DFT results

According to r2SCAN meta-GGA, the polar Pca2₁ phase of HfO₂ with 3.12 cat.% Sc and 3.12 cat.% V (no applied stress, one quasirandom Hf₃₀ScVO₆₄ supercell, lowest-energy route found for polarity inversion of 32 f.u., path unconstrained) (remark: not checked against measurements) has a polarisation switching barrier of 50.2 meV per formula unit.
At the r²SCAN+rVV10 level, wurtzite AlN with 12.5% Ga and 12.5% La on the cation sublattice (no applied stress, one quasirandom Al₃₆Ga₆La₆N₄₈ supercell, lowest-energy route found for polarity inversion of 48 f.u., path unconstrained) (remark: not checked against measurements) shows a polarisation switching barrier of 48.3 meV per formula unit.
According to DFT-LDA, vacancy-compensated Li-doped wurtzite ZnO (Li on 8.33% of cation sites, vacancies on 4.17% of O sites) (stress-free, single Zn₄₄Li₄O₄₆ special quasirandom structure, collective polarization reversal through the hexagonal-BN-like intermediate) (remark: not checked against measurements) has a polarisation switching barrier of 94.8 meV per formula unit, an energy offset of the reversed-polarization state from the starting state, without dopant migration of 17.4 meV per formula unit and a spontaneous polarization P_s (half the switched charge along c) of 84.1 μC cm⁻².
At the r2SCAN meta-GGA level, polar orthorhombic HfO₂ (space group 29) with cation-site Sc at 6.25% and compensating O vacancies on 1.56% of the O sublattice ((001) layer, -2% biaxial strain, one quasi-random Hf₃₀Sc₂O₆₃ structure, lowest polarization-inversion path found with no constraint on the path, 32 formula units) (remark: not checked against measurements; the path passes a structure below both polar states) shows a polarisation switching barrier of 28.8 meV per formula unit.
According to DFT-LDA, w-Zn₀.₆₇Mg₀.₃₃O with 2.08% Si and 2.08% compensating vacancies on the cation sublattice (stress-free, single Zn₃₀Mg₁₆SiO₄₈ special quasirandom structure, collective polarization reversal through the hexagonal-BN-like intermediate) (remark: not checked against measurements) has a polarisation switching barrier of 46.1 meV per formula unit, an energy offset of the reversed-polarization state from the starting state, without dopant migration of 1.1 meV per formula unit and a spontaneous polarization P_s (half the switched charge along c) of 84.3 μC cm⁻².
According to r²SCAN+rVV10, polar orthorhombic (Pca21) Hf0.5Zr0.5O2 with Er on 6.25% of the cation sites and compensating vacancies on 1.56% of the O sites ((001) film at +2% biaxial strain, one quasi-random Hf15Zr15Er2O63 cell, uniform polarization reversal through the tetragonal structure) (remark: not checked against measurements; the path passes a structure below both polar states; the tetragonal structure is no minimum here, so the path may pass by others) has a polarisation switching barrier of 44.5 meV per formula unit.
According to r²SCAN+rVV10, wurtzite GaN with 4.17% Be and 4.17% Sn on the cation sublattice (stress-free, single Ga₄₄Be₂Sn₂N₄₈ special quasirandom structure, collective polarization reversal through the hexagonal-BN-like intermediate) (remark: not checked against measurements) has a polarisation switching barrier of 465.3 meV per formula unit, an energy offset of the reversed-polarization state from the starting state, without dopant migration of 0.0 meV per formula unit and a spontaneous polarization P_s (half the switched charge along c) of 134.1 μC cm⁻².
According to HSE06 on r²SCAN+rVV10 geometries, polar orthorhombic HfO₂ (space group 29) with cation-site In at 6.25% and compensating O vacancies on 1.56% of the O sublattice ((001) layer, +2% biaxial strain, one quasi-random Hf₃₀In₂O₆₃ structure, lowest polarization-inversion path found with no constraint on the path, 32 formula units) (remark: not checked against measurements; the path passes a structure below both polar states; its saddle is one of uniform reversal) has a polarisation switching barrier of 12.2 meV per formula unit.
According to r²SCAN+rVV10, polar orthorhombic (Pca21) ZrO2 with Se on 6.25% of the anion sites (stress-free, Zr32O60Se4 cell, uniform polarization reversal with oxygen crossing the cation planes, through Pbcm) (remark: not checked against measurements) has a polarisation switching barrier of 66.2 meV per formula unit, an energy offset of the reversed-polarization state from the starting state, without dopant migration of -0.3 meV per formula unit and a spontaneous polarization P_s (half the switched charge along c) of 55.7 μC cm⁻².
At the DFT-LDA level, polar orthorhombic (Pca21) Hf0.5Zr0.5O2 with Ho on 6.25% of the cation sites and compensating vacancies on 1.56% of the O sites (stress-free, one quasi-random Hf15Zr15Ho2O63 cell, uniform polarization reversal through the tetragonal structure) (remark: not checked against measurements) shows a polarisation switching barrier of 39.6 meV per formula unit, an energy offset of the reversed-polarization state from the starting state, without dopant migration of 14.3 meV per formula unit and a spontaneous polarization P_s (half the switched charge along c) of 51.5 μC cm⁻².
According to r2SCAN meta-GGA, polar orthorhombic HfO₂ (space group 29) with cation-site Y at 6.25% and compensating O vacancies on 1.56% of the O sublattice ((111) film, +1% biaxial strain, Hf₃₀Y₂O₆₃ SQS cell, homogeneous polarization switching via Pbcm with O crossing the cation planes) (remark: not checked against measurements) has a polarisation switching barrier of 180.8 meV per formula unit, an energy offset of the reversed-polarization state from the starting state, without dopant migration of 0.3 meV per formula unit and a spontaneous polarization P_s (half the switched charge along c) of 69.8 μC cm⁻².
At the DFT-LDA level, wurtzite Al₀.₇₅Sc₀.₂₅N with Si on 2.08% of the cation sites and C on 2.08% of the anion sites (stress-free, single Al₃₅Sc₁₂SiCN₄₇ special quasirandom structure, collective polarization reversal through the hexagonal-BN-like intermediate) (remark: not checked against measurements) shows a polarisation switching barrier of 91.6 meV per formula unit, an energy offset of the reversed-polarization state from the starting state, without dopant migration of 17.6 meV per formula unit and a spontaneous polarization P_s (half the switched charge along c) of 117.3 μC cm⁻².
At the r²SCAN+rVV10 level, Hf₀.₅Zr₀.₅O₂ in the polar orthorhombic Pca2_1 structure with La replacing 6.25% and Ce replacing 3.12% of the cations, charge-balanced by vacancies on 1.56% of the O sites (zero stress, single Zr₁₅Hf₁₄La₂CeO₆₃ SQS, homogeneous polarization switching via the tetragonal phase) (remark: not checked against measurements; the tetragonal structure is distorted) shows a polarisation switching barrier of 49.7 meV per formula unit, an energy offset of the reversed-polarization state from the starting state, without dopant migration of 34.5 meV per formula unit and a spontaneous polarization P_s (half the switched charge along c) of 45.1 μC cm⁻².
According to DFT-LDA, wurtzite AlN with 16.7% Ca and 16.7% Zr on the cation sublattice (ε = -1% (biaxial), (0001) film, Al₃₂Ca₈Zr₈N₄₈ SQS supercell, collective wurtzite-to-wurtzite inversion via the layered-hexagonal geometry) (remark: not checked against measurements) has a polarisation switching barrier of 321.2 meV per formula unit, an energy offset of the reversed-polarization state from the starting state, without dopant migration of -17.1 meV per formula unit and a spontaneous polarization P_s (half the switched charge along c) of 117.1 μC cm⁻².
At the r2SCAN meta-GGA level, wurtzite AlN with 8.33% Zn and 8.33% Zr on the cation sublattice ((0001) layer, 0% biaxial strain, one quasi-random Al₄₀Zn₄Zr₄N₄₈ structure, lowest polarization-inversion path found with no constraint on the path, 48 formula units) (remark: not checked against measurements) shows a polarisation switching barrier of 83.5 meV per formula unit.
According to r²SCAN+rVV10, wurtzite Al₀.₇₅Sc₀.₂₅N with 4.17% Ca and 4.17% Si on the cation sublattice (stress-free, single Al₃₂Sc₁₂Si₂Ca₂N₄₈ special quasirandom structure, collective polarization reversal through the hexagonal-BN-like intermediate) (remark: not checked against measurements) has a polarisation switching barrier of 137.8 meV per formula unit, an energy offset of the reversed-polarization state from the starting state, without dopant migration of 16.8 meV per formula unit and a spontaneous polarization P_s (half the switched charge along c) of 115.0 μC cm⁻².
At the HSE06 on r²SCAN+rVV10 geometries level, N/H anion-codoped Pca21 HfO₂, N on 1.56% and H on 1.56% of the anion sublattice (Hf₃₂O₆₂NH cell, zero applied stress, homogeneous P reversal with polar → spacer and spacer → polar layer transformation) (remark: not checked against measurements; may be too low, as this method's own top may lie elsewhere; another path to the same state is lower) shows a polarisation switching barrier of 61.6 meV per formula unit.
According to r²SCAN+rVV10, wurtzite Zn0.67Mg0.33O with Al on 4.17% of the cation sites and compensating vacancies on 2.08% of the cation sites (stress-free, one quasi-random Zn29Mg16Al2O48 cell, lowest unconstrained path found for polarization reversal in 48 formula units) (remark: not checked against measurements) has a polarisation switching barrier of 34.4 meV per formula unit.
At the r²SCAN+rVV10 level, wurtzite AlN with Mg on 16.7% of the cation sites and Ge on 16.7% of the cation sites (stress-free, one quasi-random Al32Mg8Ge8N48 cell, uniform polarization reversal through the layered hexagonal structure) (remark: not checked against measurements) shows a polarisation switching barrier of 251.2 meV per formula unit, an energy offset of the reversed-polarization state from the starting state, without dopant migration of -2.2 meV per formula unit and a spontaneous polarization P_s (half the switched charge along c) of 132.8 μC cm⁻².
At the HSE06 on r²SCAN+rVV10 geometries level, wurtzite GaN with 8.33% Be and 8.33% Sn on the cation sublattice (no applied stress, one quasirandom Ga₄₀Be₄Sn₄N₄₈ supercell, lowest-energy route found for polarity inversion of 48 f.u., path unconstrained) (remark: not checked against measurements) shows a polarisation switching barrier of 103.6 meV per formula unit.
According to r²SCAN+rVV10, polar orthorhombic (Pca21) HfO2 with Sr on 3.12% of the cation sites and W on 3.12% of the cation sites (stress-free, one quasi-random Hf30SrWO64 cell, uniform polarization reversal through the tetragonal structure) (remark: not checked against measurements; probably an upper bound; the tetragonal structure is distorted) has a polarisation switching barrier of 63.6 meV per formula unit.
At the r²SCAN+rVV10 level, polar orthorhombic HfO₂ (space group 29) with cation-site Nd at 6.25% and compensating O vacancies on 1.56% of the O sublattice (ε = -2% (biaxial), (001) film, Hf₃₀Nd₂O₆₃ SQS supercell, uniform P reversal, spacer and polar layers trading places) (remark: not checked against measurements) shows a polarisation switching barrier of 76.5 meV per formula unit, an energy offset of the reversed-polarization state from the starting state, without dopant migration of 33.4 meV per formula unit and a spontaneous polarization P_s (half the switched charge along c) of 55.3 μC cm⁻².
According to HSE06 on r²SCAN+rVV10 geometries, polar orthorhombic (Pca21) Hf0.5Zr0.5O2 with uncompensated vacancies on 3.12% of the O sites ((111) film at 0% biaxial strain, one quasi-random Hf16Zr16O62 cell, uniform polarization reversal with the polar and spacer layers swapping roles) (remark: not checked against measurements) has a polarisation switching barrier of 61.0 meV per formula unit.
According to r2SCAN meta-GGA, polar orthorhombic (Pca21) Hf0.5Zr0.5O2 with Y on 3.12% of the cation sites and P on 3.12% of the cation sites (stress-free, one quasi-random Hf15Zr15YPO64 cell, uniform polarization reversal through the tetragonal structure) (remark: not checked against measurements; probably an upper bound) has a polarisation switching barrier of 30.8 meV per formula unit.